DFT results

Crystal	System	Method	Remark	Change in ionisation energy from the bare film (from the bulk band edge, mean of both faces) [eV]
isolated slab with 8 metal-atom layers built from bulk ferroelectric Pca21 ZrO2 in the (101) orientation	polar along c, each face carrying 3 HF per 37 Å² surface cell	r2SCAN+rVV10	not checked against measurements; the bare film is only metastable; it may have no barrier to the lower form; sensitive to the arrangement of H; only metastable	0.08
freestanding (110)-oriented tetragonal Hf0.5Zr0.5O2 (P42/nmc) thin film with a thickness of 6 cation layers	indices based on a 3.6 × 3.6 × 5.2 Å unit cell, layered Hf/Zr ordering, 4 adsorbed H2O per face, 26 Å² surface cell	r2SCAN+rVV10	not checked against measurements; the bare film is only metastable; some molecules are loosely bound and turn easily; sensitive to the arrangement of H	-1.47